Calculated properties

Crystal	Case	Theory	Remark	Thermochemical threshold at 0 K [eV]
EI fragmentation NiCl$_{2}$(OH$_{2}$) + e⁻ → [H$_{2}$O]⁺ + NiCl$_{2}$ + 2e⁻ (gas phase)	-	ωB97M-V//ωB97X-D3(BJ)	not checked against measurements	13.24
formation of the MoF$_{3}$⁺/F⁻ ion pair in electron collisions with free MoF$_{4}$ molecules	-	PBE0-D3(BJ)//ωB97X-D3(BJ)	not checked against measurements	10.75
gas-phase dissociative electron attachment e⁻ + SiMe2(CF3) → SiMe(CF3) + CH3⁻	-	B2GP-PLYP-D3(BJ)//ωB97X-D3(BJ)	not checked against measurements	2.76
the gas-phase dissociative electron attachment e⁻ + In(SiH3)3 → In(SiH3)2 + SiH3⁻	-	B2GP-PLYP-D3(BJ)//ωB97X-D3(BJ)	not checked against measurements	1.34
SiI + H⁻ channel of DEA to gaseous SiHI	-	B2GP-PLYP-D3(BJ)//ωB97X-D3(BJ)	not checked against measurements	2.44
the gas-phase dissociative electron attachment e⁻ + W(CF3)F5 → WF5 + CF3⁻	-	PBE0-D3(BJ)//ωB97X-D3(BJ)	not checked against measurements	0.18
gas-phase ion-pair formation e⁻ + MoCl5(OMe2) → MoCl4(OMe2)⁺ + Cl⁻ + e⁻	-	r2SCAN-D4//ωB97X-D3(BJ)	not checked against measurements	6.41
the gas-phase dissociative ionization e⁻ + TiCl4(NMe3) → TiCl4 + NMe3⁺ + 2 e⁻	-	r2SCAN-D4//ωB97X-D3(BJ)	not checked against measurements	8.13
gas-phase dissociative electron attachment e⁻ + MoOCl(NEt2) → MoOCl⁻ + NEt2	-	PBE0-D3(BJ)//ωB97X-D3(BJ)	not checked against measurements; a ground state's spin is unsure	2.01
gas-phase ion-pair formation e⁻ + InH2(NHMe) → InH(NHMe)⁺ + H⁻ + e⁻	-	r2SCAN-D4//ωB97X-D3(BJ)	not checked against measurements	8.89
electron-attachment-induced CH$_{2}$F loss from gas-phase CH$_{2}$FCHF$_{2}$ giving CHF$_{2}$⁻	parent molecule: 1,1,2-trifluoroethane	ωB97M-V//ωB97X-D3(BJ)	not checked against measurements	3.25
polar dissociation of an isolated RhF(OH) molecule to RhF⁺ and OH⁻ by electron impact	-	r2SCAN-D4//ωB97X-D3(BJ)	not checked against measurements	10.96
SiH$_{3}$⁺ + Sb + 2e⁻ fragmentation channel of gas-phase Sb(SiH$_{3}$) under electron ionization	-	B2GP-PLYP-D3(BJ)//ωB97X-D3(BJ)	not checked against measurements	10.20
gas-phase dissociative ionization e⁻ + Mo(iPr)Cl5 → MoCl5 + iPr⁺ + 2 e⁻	-	PBE0-D3(BJ)//ωB97X-D3(BJ)	not checked against measurements	7.80
gas-phase dissociative electron attachment e⁻ + SnPhCl3 → SnPhCl2 + Cl⁻	-	PBE0-D3(BJ)//ωB97X-D3(BJ)	not checked against measurements	0.17
dissociative attachment process e + GaHFCl → F + GaHCl⁻ in the gas phase	-	B2GP-PLYP-D3(BJ)//ωB97X-D3(BJ)	not checked against measurements	3.55
dissociative attachment process e + GaOCl → O + GaCl⁻ in the gas phase	-	PBE0-D3(BJ)//ωB97X-D3(BJ)	not checked against measurements	2.66
gas-phase ion-pair formation e⁻ + Mo(EtCp)(CO)2 → Mo(EtCp)(CO)⁻ + CO⁺ + e⁻	-	ωB97M-V//ωB97X-D3(BJ)	not checked against measurements; a ground state's spin is unsure	15.50
the gas-phase dissociative electron attachment e⁻ + SeMeCl → SeCl + CH3⁻	-	r2SCAN-D4//ωB97X-D3(BJ)	not checked against measurements	2.54
gas-phase dissociative ionization e⁻ + HfEt(NMe2)3 → Hf(NMe2)3⁺ + C2H5 + 2 e⁻	-	B2GP-PLYP-D3(BJ)//ωB97X-D3(BJ)	not checked against measurements	8.39
electron-attachment-induced NiPr$_{2}$ loss from gas-phase SiH(NiPr$_{2}$) giving SiH⁻	-	ωB97M-V//ωB97X-D3(BJ)	not checked against measurements	2.93
dissociative electron attachment to gas-phase CH$_{2}$FCHF$_{2}$ forming CH$_{2}$F⁻ and CHF$_{2}$	parent molecule: 1,1,2-trifluoroethane	r2SCAN-D4//ωB97X-D3(BJ)	not checked against measurements	3.64
gas-phase dissociative ionization e⁻ + MeCN → CN⁺ + CH3 + 2 e⁻	parent molecule: acetonitrile	ωB97M-V//ωB97X-D3(BJ)	-	19.38
gas-phase reaction e + Se(CF$_{3}$)Cl → Se(CF$_{3}$) + Cl⁺ + 2e	-	B2GP-PLYP-D3(BJ)//ωB97X-D3(BJ)	not checked against measurements	15.39